First-principles data

HISS predicts that LaPt4Zn6 (P-6m2) has an average DOS within approximately ±0.4 eV of the Fermi level of 0.296 states/eV per atom.
PET-OMAD-S (machine-learned potential) gives a (110) slab of CaGaI3 (C2/m) (19.4-Å-thick slab) a specific surface energy of 0.2 J/m2.
r2SCAN meta-GGA predicts that a neutral C vacancy in ZrTa2AlC2 (P63/mmc) (48-atom cell) has an avg. 1NN radial relaxation around the defect (+ outward, − inward) of 0.047 Å and a largest displacement magnitude among host-lattice atoms of 0.054 Å.
mBEEF gives a (100) slab of BaMgO5Y2 (Immm) (7.5-Å-thick slab) a valence band maximum below the vacuum level of 4.4 eV.
r2SCAN meta-GGA predicts that C4TaW2Zr (P-1) has a volume per atom of 11 Å³/atom.
PET-OMat-S (machine-learned potential) gives Ni6AuAg3InSn (P3m1) a bulk elastic modulus of 111 GPa.
HSE06 hybrid DFT gives P substituting for Si (site 5 of 5) in Ti3Si5C8 (Cm) (1 in 10) a theoretical widest gap in the density of states around EF of 1.718 eV and a theoretical gap between the highest occupied and lowest unoccupied levels of 0.000 eV.
GGA-PBEsol gives a (11-20) slab of AlN2SiTi4 (P-6m2) (7.4-Å-thick slab) a theoretical band gap Eg of 0.0 eV.
HSE06 hybrid DFT gives a (010) slab of CdClO2Sb (P21/m) (10.0-Å-thick slab) a theoretical band gap Eg of 3.6 eV.
AM05 gives Rh at the Nb position in monoclinic yttrium niobate (1 out of 4) (remark: doubtful: it includes the strain energy of another functional's geometry) a substitution energy of 8.9 eV.
HSEsol+SOC gives the (10-10) surface of Sc6RuP2 (P-62m) (18.5 Å film) an average DOS within approximately ±0.2 eV of the Fermi level of 0.657 states/eV per atom.
MACE-MPA-0 (machine-learned potential) predicts that SSe3Zr5 (Cm) has an E_f of -1.2 eV/atom.
HSE06 hybrid DFT gives Ta3NbPt8 (Immm) a theoretical band gap Eg of 0.0 eV.
r2SCAN meta-GGA predicts that delafossite copper gallium oxide has a median ħω of optical transitions of 5.864 eV.
r2SCAN meta-GGA gives As at the N position (next to 3 Ca and 3 Zr) in Ca4N8TaZr3 (R-3m) (1 out of 16) an average DOS within approximately ±0.4 eV of the Fermi level of 0.142 states/eV per atom.
HSE06 hybrid DFT predicts that the (11-20) surface of TiNbC (R3m) (4.6 Å film) (remark: doubtful: the k-mesh, or the interpolation on it, may be too coarse) has an average DOS within approximately ±0.2 eV of the Fermi level of 0.543 states/eV per atom.
HSE06 hybrid DFT gives a neutral In vacancy (site 3 of 7) in In7PAs4Sb2 (R3m) (42-atom cell) a theoretical gap between the highest occupied and lowest unoccupied levels of 0.000 eV.
HSE06 hybrid DFT predicts that the (110) surface of Hf5MoRu4 (P4/mmm) (4.5 Å film) has an average DOS within approximately ±0.2 eV of the Fermi level of 0.522 states/eV per atom.
r2SCAN meta-GGA gives AgAl4Cu2 (R-3m) an average DOS within approximately ±0.4 eV of the Fermi level of 0.274 states/eV per atom.
vdW-DF2 gives a (110) slab of GeOZr3 (Cmcm) (6.7-Å-thick slab) (remark: doubtful: it includes the strain energy of another functional's geometry) a specific surface energy of 1.4 J/m2.
GGA-PBEsol gives ScTaCr4 (F-43m) an average DOS within approximately ±0.4 eV of the Fermi level of 0.664 states/eV per atom.
HSE06 hybrid DFT gives K2NbO4Rb (I-42m) a CBM effective mass of 0.59 mₑ.
HSE06 hybrid DFT gives Au at the Pt position in Cu5Ni3Pt2 (P-6m2) (dopant: Au, 25%) (remark: doubtful: the cells may be in different spin or electronic states, so their differences needn't come from the stated change) an average DOS within approximately ±0.4 eV of the Fermi level of 0.237 states/eV per atom and a total spin moment ms of the cell of 6.529 μB.
PET-MAD-S 1.6 (machine-learned potential) predicts that Al2GaIn3P3Sb3 (Pmm2) has a vL (polycrystal) of 4.503 km/s, a vt (polycrystal) of 2.492 km/s and a Debye temperature derived from elastic moduli of 275.3 K.